Computed values

Compound & Theory & Remark & Result \\
\hline
amorphous B1O1.29N0.14 on 4H-SiC & r2SCAN with hybrid band edges & a learned potential made the glass & ΔE$_v$ (barrier for holes from 4H-SiC into B$_1$O$_{1.29}$N$_{0.14}$) 2.835 eV \\
W3Pd on amorphous Al2O3 & r2SCAN with HSE06 band edges & a learned potential made the glass; doubtful & p-type Schottky barrier 4.217 eV \\
HfO$_2$ covered by largely disordered LuMo & r2SCAN with HSE06 band edges & a learned potential made the glass; doubtful & p-type Schottky barrier 4.48 eV \\
SiO$_2$ covered by Ni$_3$Re & r2SCAN with HSE06 band edges & a learned potential made the glass; doubtful & p-type Schottky barrier 4.839 eV \\